Calculated properties

With DFT-PBE, we obtain for cubic Ba2BiTaO6 (uniaxially strained by -2% along [001]) an elastic strain energy of 5.102 meV per atom and a uniaxial stress σ (positive in tension) of -4.942 GPa. Calculations on monoclinic RuAs4 (space group P2_1/c) (ε_biax = -1% in the (100) plane) with PET-MAD-S 1.6 (machine-learned potential) yield an elastic strain energy of 2.462 meV per atom and a direction-averaged in-plane stress σip (positive for tension) of -2.121 GPa. With PET-OMAD-S (machine-learned potential), we obtain for a free-standing 2D crystal of HfZrTiSe6 (biaxial strain ε∥ = -1.2%) an elastic strain energy of 2.388 meV per atom and an average in-plane stress (tensile positive) of -0.853 N/m. With DFT-PBEsol, we obtain for trigonal Cd3SeTe2 (space group P3m1) (uniaxially strained by +2% along [0001]) an elastic strain energy of 2.164 meV per atom and a uniaxial stress σ (positive in tension) of 1.112 GPa. Calculations on Sb2Te3 (space group Pnma) (+2% biaxial strain in the (100) plane) with PET-OMat-S+D3(BJ) (machine-learned potential) yield an elastic strain energy of 4.500 meV per atom and a direction-averaged in-plane stress σip (positive for tension) of 1.087 GPa. With r2SCAN+D3(BJ), we obtain for monoclinic SnSi2 (space group Cm) (uniaxially strained by +3.6% along [100]) an elastic strain energy of 11.07 meV per atom and a uniaxial stress σ (positive in tension) of 4.037 GPa. Calculations on monoclinic SnHfSiO6 (space group P2) (uniaxially strained by -1.5% along [010]) with DFT (LDA) yield an elastic strain energy of 0.527 meV per atom and a uniaxial stress σ (positive in tension) of -0.525 GPa. With DFT-r2SCAN, we obtain for α-quartz SiO2 (ε_biax = -2.4% in the (0001) plane) an elastic strain energy of 5.343 meV per atom and a direction-averaged in-plane stress σip (positive for tension) of -2.469 GPa.